{"formula": "otherwise H-terminated Si(001)-(2×1)", "case": "reaction Cl* + H* → HCl(g) (recombinative desorption; both atoms leave one Si atom) with both atoms from the first of two neighbouring top atoms that aren't dimerised (SiH-Cl and GeH-H), 2.36 nm² supercell", "xc": "ωB97M-V//r2SCAN+rVV10 with a CCSD(T) cluster correction", "remark": "r2SCAN+rVV10 missed its lab check on barriers", "activation energy Ea [eV]": 2.96, "backward barrier from the adsorbed products [eV]": 0.62}
{"formula": "a-Si:H with C_H = 10 at.% (simulation cell: H12Si108)", "case": "reaction Si-H + HF → Si-F + H2 of one molecule with one Si-H bond, for a typical Si–H bond of 1.5 Å, d(Si–H) = 1.50 Å and d(Si–Si) = 2.35, 2.36, 2.36 Å at the attacked Si, departing H coordinated to 1 Si", "xc": "r2SCAN on r2SCAN+rVV10 geometries", "remark": "barely checked against measurements; a learned potential made the glass; probably about 0.2 eV too low, to judge by coupled cluster on molecules", "Ea (from the molecule's lowest state next to the bond) [eV]": 1.57}
{"formula": "α-cristobalite SiO2(101) with 4.9 single Si-OH groups per nm²", "case": "reaction O-InMe2* + NH3 → O-InMe(NH2)* + CH4 (co-reactant's ligand exchange; following O-H* + InMe3 → O-InMe2* + CH4; the grafted In is bonded to one O and one OH of the surface), 1.63 nm² supercell", "xc": "RPBE//r2SCAN+rVV10", "remark": "r2SCAN+rVV10 missed its lab check on barriers", "ΔE‡ (from the adsorbed state) [eV]": 1.29, "relative energy of the transition state (zero = separated reactants) [eV]": 0.71, "backward barrier from the adsorbed products [eV]": 1.21}
{"formula": "otherwise hydrogen-covered (000-1) face of 4H-SiC with bilayer steps", "case": "reaction AlCl3(g) → AlCl2* + Cl* (dissociative adsorption; AlCl2 goes to the Si atom and Cl to the C atom) at an atom of a step's edge and a top atom bonded to it (bare Si and bare C), 2.62 nm² supercell", "xc": "HSE06-D3(BJ)//r2SCAN+rVV10", "remark": "r2SCAN+rVV10 missed its lab check on barriers", "ΔE‡ (from the adsorbed state) [eV]": 3.20, "relative energy of the transition state (zero = separated reactants) [eV]": -0.43, "reverse activation energy [eV]": 0.94}
{"formula": "amorphous Si3N4 with 4.3×10¹⁴ cm⁻² NH2 and 4.3×10¹⁴ cm⁻² NH", "case": "reaction N-H* + RuCpEt(CO)2 → N-Ru(C5H5)(CO)2* + C2H6 (RuCpEt(CO)2 = dicarbonyl(cyclopentadienyl)(ethyl)ruthenium), surface cell area 1.16 nm²", "xc": "HSE06-D3(BJ)//r2SCAN+rVV10", "remark": "r2SCAN+rVV10 missed its lab check on barriers; its edge-sharing tetrahedra may be unusually reactive; one patch of a glass that a learned potential made; the slab has a lower form", "barrier height measured from the adsorbed state [eV]": 2.32, "ΔETS (vs. separated reactants) [eV]": 1.41}
{"formula": "monoclinic HfO2(-111) ALD starting surface with 2.3 terminal hydroxyls and 2.3 bridging hydroxyls (OH) per nm²", "case": "reaction O-H* + O-ZnEt* → (O)2Zn* + C2H6 (later ligand exchange; following O-H* + ZnEt2 → O-ZnEt* + C2H6; the grafted Zn is bonded to one O and one OH of the surface), 1.31 nm² supercell", "xc": "RPBE//r2SCAN+rVV10", "remark": "r2SCAN+rVV10 missed its lab check on barriers", "activation energy Ea [eV]": 1.84, "backward barrier from the adsorbed products [eV]": 1.19}
{"formula": "pristine Ru(0001)", "case": "reaction HfCpCl3 → Hf(C5H5)Cl2* + Cl* (HfCpCl3 = trichloro(cyclopentadienyl)hafnium), surface cell area 1.01 nm²", "xc": "RPBE//r2SCAN+rVV10", "remark": "r2SCAN+rVV10 missed its lab check on barriers; the adsorbed molecule has a nearly broken bond", "barrier height measured from the adsorbed state [eV]": 0.37}
{"formula": "pristine W(110)", "case": "reaction C6H9* + H2 → hexyne + H* at a full inhibitor layer of 3-hexyne (bound by hexyne → C6H9* + ½ H2; 3.4 per nm²), surface cell area 1.48 nm²", "xc": "rev-vdW-DF2//r2SCAN+rVV10", "remark": "r2SCAN+rVV10 missed its lab check on layers' densities and losses; a barrierless path may exist; a higher saddle may lie on the way; the saddle may be that of another motion", "barrier height measured from the adsorbed state [eV]": 0.81, "ΔETS (vs. separated reactants) [eV]": 0.49}
{"formula": "2×1-reconstructed clean Ge(001)", "case": "reaction AsH3(g) → AsH2* + H* (dissociative adsorption) at neighbouring atoms of two dimers in one row (bare Ge and bare Ge), 2.56 nm² supercell", "xc": "RPBE//r2SCAN+rVV10", "remark": "r2SCAN+rVV10 missed its lab check on barriers", "ΔE‡ (from the adsorbed state) [eV]": 0.47, "relative energy of the transition state (zero = separated reactants) [eV]": 0.28, "reverse activation energy [eV]": 1.07}
{"formula": "Mo(110) with 0.9 O/nm² on the terrace", "case": "etch step *MoO2 + *O → MoO3(g) (the Mo is an adatom, and takes O from the terrace), 1.12 nm² supercell", "xc": "r2SCAN+rVV10", "remark": "not checked against measurements", "energy barrier [eV]": 1.08, "Ea,rev (from an intermediate) [eV]": 0.65, "overall barrier including desorption (largest rise from any state to a later one) [eV]": 7.58}
{"formula": "H/Si0.5Ge0.5(100)-(2×1) at a coverage of one H on each dimer atom", "case": "etch step (*GeH)(*Si)2SiF + HF(g) → (*GeH)(*Si)SiF2 + *SiH (HF breaking the Si-Si back bond), Si site with initial bond lengths Si–F 1.62 Å, Si–Si 2.35 and 2.36 Å, Si–Ge 2.46 Å, cleavage of the 2.36 Å bond, 1.22 nm² surface cell", "xc": "rev-vdW-DF2//r2SCAN+rVV10", "remark": "r2SCAN+rVV10 missed its lab check on barriers; one random arrangement of the alloy", "barrier height ΔE‡ above the adsorbed pre-reaction complex [eV]": 1.46, "transition state energy ETS referenced to the free reactants [eV]": 1.11, "reverse activation energy [eV]": 1.95}
{"formula": "TiN(111) + 1 ML O (next-layer N sites) + 1/3 ML H (on O)", "case": "reaction O-H* + RuCpEt(CO)2 → O-Ru(C5H5)(CO)2* + C2H6 (RuCpEt(CO)2 = dicarbonyl(cyclopentadienyl)(ethyl)ruthenium), surface cell area 0.93 nm²", "xc": "rev-vdW-DF2//r2SCAN+rVV10", "remark": "r2SCAN+rVV10 missed its lab check on barriers", "barrier height measured from the adsorbed state [eV]": 2.46, "ΔETS (vs. separated reactants) [eV]": 1.65}
{"formula": "hydroxylated α-Al2O3(0001) with 15.3 bridging OH/nm²", "case": "reaction O-H* + Hf(NEt2)4 → O-Hf(NEt2)3* + HNEt2 (first ligand exchange), 1.37 nm² supercell", "xc": "rev-vdW-DF2//r2SCAN+rVV10", "remark": "r2SCAN+rVV10 missed its lab check on barriers; a higher saddle may lie on the way", "ΔE‡ (from the adsorbed state) [eV]": 0.74, "relative energy of the transition state (zero = separated reactants) [eV]": -0.26, "backward barrier from the adsorbed products [eV]": 0.02}
{"formula": "hydroxylated (0001) surface of hexagonal La2O3 with 10.0 OH groups per nm²", "case": "reaction O-H* + SiMe3(NMe2) → O-SiMe3* + HNMe2 (first ligand exchange), 1.20 nm² supercell", "xc": "rev-vdW-DF2//r2SCAN+rVV10", "remark": "r2SCAN+rVV10 missed its lab check on barriers; a higher saddle may lie on the way", "ΔE‡ (from the adsorbed state) [eV]": 1.07, "relative energy of the transition state (zero = separated reactants) [eV]": 0.40, "backward barrier from the adsorbed products [eV]": 2.01, "overall energy barrier including desorption (largest rise from any state to a later one) [eV]": 1.07}
{"formula": "hydroxylated cubic bixbyite In2O3(111) with 3.4 bridging OH groups per nm²", "case": "reaction O-H* + SnMe4 → O-SnMe3* + CH4 (first ligand exchange), 1.78 nm² supercell", "xc": "rev-vdW-DF2//r2SCAN+rVV10", "remark": "r2SCAN+rVV10 missed its lab check on barriers", "ΔE‡ (from the adsorbed state) [eV]": 1.14, "relative energy of the transition state (zero = separated reactants) [eV]": 0.59, "backward barrier from the adsorbed products [eV]": 1.44, "overall energy barrier including desorption (largest rise from any state to a later one) [eV]": 1.14}
{"formula": "model native oxide of W: a-WO3, 4.1 OH nm⁻²", "case": "reaction O-H* + Ru(EtCp)2 → O-Ru(EtCp)* + EtCpH (Ru(EtCp)2 = bis(ethylcyclopentadienyl)ruthenium) at a full inhibitor layer of acetic acid (bound by AcOH + OH* → C2H3O2* + H2O; 3.4 per nm²), less one molecule per cell,, surface cell area 1.46 nm²", "xc": "optB88-vdW//r2SCAN+rVV10", "remark": "not checked against measurements; from a constrained structure, not a true saddle; its electronic state is in doubt; one patch of a glass that a learned potential made", "barrier height measured from the adsorbed state [eV]": 1.37}
{"formula": "a-SiCN:H with 39 at.% H (modeled as Si36N22C28H54)", "case": "reaction Si-CH3 + H2O → Si-OH + CH4 of one molecule with one Si-CH3 bond, at the bond site of the lowest-energy saddle point identified", "xc": "r2SCAN on r2SCAN+rVV10 geometries", "remark": "barely checked against measurements; the glass is a bond-switching model; probably about 0.2 eV too low, to judge by coupled cluster on molecules", "Ea (from the molecule's lowest state next to the bond) [eV]": 1.93}
{"formula": "hydroxylated monoclinic ZrO2(-111) with 4.5 bridging OH nm⁻²", "case": "reaction C2H5O* → C2H4 + O* + H* at a full inhibitor layer of ethanol (bound by EtOH + OH* → C2H5O* + H2O; 4.5 per nm²), surface cell area 1.33 nm²", "xc": "HSE06-D3(BJ)//r2SCAN+rVV10", "remark": "r2SCAN+rVV10 missed its lab check on layers' densities and losses", "reaction barrier [eV]": 1.68, "reaction energy ΔE, products in the adsorbed state [eV]": 0.92, "reaction energy with products at infinite separation [eV]": 1.36, "byproduct desorption energy, E_des [eV]": 0.43}
{"formula": "amorphous Si2N2O surface model with NH2, OH and NH groups at respective areal densities of 1.7, 3.4 and 3.4 nm⁻²", "case": "reaction N-H* + SiH3Me → N-SiH2Me* + H2 (SiH3Me = methylsilane), surface cell area 1.18 nm²", "xc": "HSE06-D3(BJ)//r2SCAN+rVV10", "remark": "r2SCAN+rVV10 missed its lab check on barriers; its edge-sharing tetrahedra may be unusually reactive; one patch of a glass that a learned potential made; the slab has a lower form", "barrier height measured from the adsorbed state [eV]": 1.55, "ΔETS (vs. separated reactants) [eV]": 1.07}
{"formula": "a-Ta2O5 slab with 4.7 surface OH per nm²", "case": "reaction OH* + EtOH → OEt* + H2O (EtOH = ethanol), surface cell area 1.27 nm²", "xc": "optB88-vdW//r2SCAN+rVV10", "remark": "r2SCAN+rVV10 missed its lab check on barriers; one patch of a glass that a learned potential made; the slab has a lower form", "barrier height measured from the adsorbed state [eV]": 0.72, "ΔETS (vs. separated reactants) [eV]": -0.51}
{"formula": "pristine (001) facet of anatase TiO2", "case": "etch step CH3Cl(g) → CH3 (on 1 O) + Cl (on 1 Ti) (CH3Cl breaking its C-Cl bond), 1.28 nm² supercell", "xc": "HSE06-D3(BJ)//r2SCAN+rVV10", "remark": "not checked against measurements", "barrier height measured from the adsorbed state [eV]": 0.87, "apparent activation barrier relative to the separated reactants [eV]": 0.24, "reverse activation energy [eV]": 1.89}
{"formula": "Cu2O(100) with 5.6 bridging OH/nm² (model of native copper oxide)", "case": "reaction Ru(chd)(CO)3 → C9H7O3Ru* + H* (by C-H scission; Ru(chd)(CO)3 = tricarbonyl(1,3-cyclohexadiene)ruthenium), surface cell area 1.43 nm²", "xc": "optB88-vdW//r2SCAN+rVV10", "remark": "r2SCAN+rVV10 missed its lab check on barriers; a lower path may exist", "barrier height measured from the adsorbed state [eV]": 1.99, "ΔETS (vs. separated reactants) [eV]": 1.19}